formula, case, theory, remark, result
am-InGaZnO₄, "Zn atom (bonded to 4 O; 3.76 Å from the defect) at an O vacancy holding one H (charge -1; as H on metal; the missing O was bonded to 3 In and 1 Ga; nearest metals Ga at 2.0 Å, Ga at 2.2 Å, In at 2.3 Å, In at 2.3 Å and In at 2.9 Å)", LAK on r2SCAN geometries, "such values missed their lab check; a learned potential made the glass; metals trap two of the electrons, and in HSE06 such forms are almost never as stable as charge +1; includes a lasting rearrangement of the glass", QCC C_Q for Zn-67 -11.0 MHz
amorphous In-Zn oxide (In:Zn = 1:3), "Zn atom (bonded to 4 O at 1.95 to 2.01 Å), defect-free, quenched sample 1", LAK on r2SCAN geometries, such values missed their lab check; a learned potential made the glass, QCC C_Q for Zn-67 9.9 MHz
amorphous indium-zinc oxide (1:5 In:Zn), "Zn atom (bonded to 4 O at 1.94 to 2.06 Å) (the lower in coupling of 2 such), undefected host, quenched structure no. 2", LAK on r2SCAN geometries, such values missed their lab check; a learned potential made the glass, QCC C_Q for Zn-67 15.3 MHz
amorphous In-Ga-Zn oxide (In:Ga:Zn = 1:4:1), "Zn atom (with a share of the trapped electrons; neighbours O at 1.94, 1.97 and 2.19 Å; nearest metal Ga at 2.37 Å; 2.88 Å from the defect) at interstitial H (charge -1; as a hydroxyl; nearest metals Ga at 2.4 Å, Ga at 2.4 Å, Ga at 2.4 Å, Ga at 2.5 Å and Ga at 2.8 Å)", HSE06 on r2SCAN geometries, "such values missed their lab check; a learned potential made the glass; it may ionize in a larger cell; metals trap two of the electrons, and in HSE06 such forms are almost never as stable as charge +1", QCC C_Q for Zn-67 21.3 MHz; EFG asymmetry parameter η 0.56
a-InGaZnO (In:Ga:Zn = 2:1:3), "Zn atom (bonded to 4 O; to 5 O without the defect; 2.30 Å from the defect) at interstitial H (charge -1; as a hydroxyl; nearest metals Zn at 2.3 Å, Zn at 2.4 Å, Zn at 2.5 Å, In at 2.5 Å and Zn at 2.7 Å)", LAK on r2SCAN geometries, "such values missed their lab check; a learned potential made the glass; it may ionize in a larger cell; metals trap two of the electrons, and in HSE06 such forms are almost never as stable as charge +1; includes a lasting rearrangement of the glass", QCC C_Q for Zn-67 14.1 MHz
amorphous In-Ga-Zn oxide (In:Ga:Zn = 3:1:2), "Zn atom (bonded to 5 O at 1.93 to 2.26 Å), defect-free, quenched sample 6", HSE06 on r2SCAN geometries, such values missed their lab check; a learned potential made the glass, QCC C_Q for Zn-67 14.6 MHz
a-InGaZnO (In:Ga:Zn = 1:3:6), "Zn atom (bonded to 4 O; 2.56 Å from the defect) at interstitial H (charge -1; as a hydroxyl; nearest metals Zn at 2.5 Å, Zn at 2.6 Å, In at 2.7 Å, Ga at 3.0 Å and Zn at 3.0 Å)", LAK on r2SCAN geometries, "such values missed their lab check; a learned potential made the glass; it may ionize in a larger cell; metals trap two of the electrons, and in HSE06 such forms are almost never as stable as charge +1; includes a lasting rearrangement of the glass; the sign means little, as η is near 1", QCC C_Q for Zn-67 26.3 MHz
amorphous gallium-zinc oxide (5:1 Ga:Zn), "Zn atom (bonded to 5 O; 3.70 Å from the defect) at an O vacancy (charge 0; the missing O was bonded to 3 Ga; nearest metals Ga at 1.5 Å, Ga at 1.9 Å, Ga at 2.5 Å, Ga at 3.1 Å and Ga at 3.5 Å)", DFT (r2SCAN), such values missed their lab check; a learned potential made the glass, QCC C_Q for Zn-67 -21.9 MHz; EFG asymmetry parameter η 0.42
amorphous In-Ga-Zn oxide (In:Ga:Zn = 4:2:3), "Zn atom (bonded to 4 O; 3.95 Å from the defect) at an O vacancy holding two H (charge 0; as two H on metals; the missing O was bonded to 2 In and 2 Ga; nearest metals Ga at 1.7 Å, Ga at 2.2 Å, In at 2.4 Å, In at 2.4 Å and Zn at 3.6 Å)", DFT (r2SCAN), such values missed their lab check; a learned potential made the glass, QCC C_Q for Zn-67 25.8 MHz; EFG asymmetry parameter η 0.69
amorphous gallium-zinc oxide (1:5 Ga:Zn), "Zn atom (bonded to 4 O; 3.30 Å from the defect) at interstitial H (charge -1; as a hydroxyl; nearest metals Zn at 2.4 Å, Zn at 2.4 Å, Zn at 2.6 Å, Zn at 2.6 Å and Zn at 3.3 Å)", LAK on r2SCAN geometries, "such values missed their lab check; a learned potential made the glass; it may ionize in a larger cell; metals trap two of the electrons, and in HSE06 such forms are almost never as stable as charge +1; includes a lasting rearrangement of the glass", QCC C_Q for Zn-67 24.9 MHz
a-InGaZnO (In:Ga:Zn = 1:1:4), "Zn atom (bonded to 5 O; 3.11 Å from the defect) at an O vacancy (charge +2; the missing O was bonded to 1 Ga and 3 Zn; nearest metals Zn at 2.2 Å, Zn at 2.4 Å, Ga at 2.4 Å, Zn at 2.6 Å and Ga at 3.1 Å)", DFT (r2SCAN), such values missed their lab check; a learned potential made the glass, QCC C_Q for Zn-67 -6.5 MHz; EFG asymmetry parameter η 0.56
a-InGaZnO (In:Ga:Zn = 1:1:2), "Zn atom (bonded to 4 O; 3.16 Å from the defect) at an O vacancy (charge +2; the missing O was bonded to 2 In and 2 Zn; nearest metals Zn at 1.7 Å, In at 2.6 Å, Ga at 3.0 Å, Zn at 3.1 Å and Zn at 3.2 Å)", LAK on r2SCAN geometries, such values missed their lab check; a learned potential made the glass; includes a lasting rearrangement of the glass, QCC C_Q for Zn-67 -15.3 MHz
a-InGaZnO (In:Ga:Zn = 2:2:1), "Zn atom (bonded to 4 O; 3.47 Å from the defect) at interstitial H (charge -1; as a hydroxyl; nearest metals Zn at 2.2 Å, In at 2.5 Å, In at 2.6 Å, Ga at 2.7 Å and Zn at 2.7 Å)", HSE06 on r2SCAN geometries, "such values missed their lab check; a learned potential made the glass; metals trap two of the electrons, and in HSE06 such forms are almost never as stable as charge +1; includes a lasting rearrangement of the glass", QCC C_Q for Zn-67 -18.1 MHz
a-InGaZnO (In:Ga:Zn = 5:1:3), "Zn atom (bonded to 4 O; 3.02 Å from the defect) at interstitial H (charge -1; as a hydroxyl; nearest metals Ga at 2.4 Å, Ga at 2.5 Å, In at 2.6 Å, Zn at 3.0 Å and In at 3.1 Å)", HSE06 on r2SCAN geometries, "such values missed their lab check; a learned potential made the glass; it may ionize in a larger cell; metals trap two of the electrons, and in HSE06 such forms are almost never as stable as charge +1; includes a lasting rearrangement of the glass", QCC C_Q for Zn-67 34.3 MHz
a-InGaZnO (In:Ga:Zn = 5:1:6), "Zn atom (bonded to 4 O; 2.59 Å from the defect) at interstitial H (charge -1; as a hydroxyl; nearest metals Zn at 2.1 Å, In at 2.4 Å, Zn at 2.5 Å, Zn at 2.6 Å and Zn at 2.9 Å)", DFT (r2SCAN), "such values missed their lab check; a learned potential made the glass; the structure isn't a minimum in HSE06; it may ionize in a larger cell; metals trap two of the electrons, and in HSE06 such forms are almost never as stable as charge +1; includes a lasting rearrangement of the glass", QCC C_Q for Zn-67 -24.6 MHz; EFG asymmetry parameter η 0.58
amorphous gallium-zinc oxide (1:2 Ga:Zn), "Zn atom (bonded to 4 O; 2.84 Å from the defect) at interstitial H (charge -1; as H on metal; nearest metals Zn at 1.6 Å, Zn at 1.8 Å, Zn at 2.8 Å, Zn at 3.2 Å and Ga at 3.3 Å)", HSE06 on r2SCAN geometries, such values missed their lab check; a learned potential made the glass; usually not the lowest form at this charge; includes a lasting rearrangement of the glass, QCC C_Q for Zn-67 16.5 MHz
amorphous indium-zinc oxide (1:1 In:Zn), "Zn atom (bonded to 4 O; 3.46 Å from the defect) at an O vacancy holding one H (charge +1; as H on metal; the missing O was bonded to 3 In and 1 Zn; nearest metals Zn at 2.0 Å, In at 2.2 Å, In at 2.2 Å, In at 2.7 Å and Zn at 3.3 Å)", DFT (r2SCAN), such values missed their lab check; a learned potential made the glass, QCC C_Q for Zn-67 10.8 MHz; EFG asymmetry parameter η 0.69
amorphous indium-zinc oxide (1:2 In:Zn), "Zn atom (bonded to 4 O; 2.44 Å from the defect) at interstitial H (charge +1; as a hydroxyl; nearest metals Zn at 2.4 Å, Zn at 2.6 Å, Zn at 2.6 Å, Zn at 2.6 Å and Zn at 2.7 Å)", HSE06 on r2SCAN geometries, such values missed their lab check; a learned potential made the glass; the structure isn't a minimum in HSE06, QCC C_Q for Zn-67 26.1 MHz